DFT results

amorphous Ge40Ti37Nb23 oxide
functional: r2SCAN with HSE06's shift
remark: a learned potential made the glass
calculated Tauc gap: 4.41 eV
refractive index at 633 nm: 2.008

glassy HfAlZrOxNy (Hf:Al:Zr = 72:22:6, O:N = 94:6)
functional: r2SCAN meta-GGA
remark: a learned potential made the glass
static dielectric constant: 18.0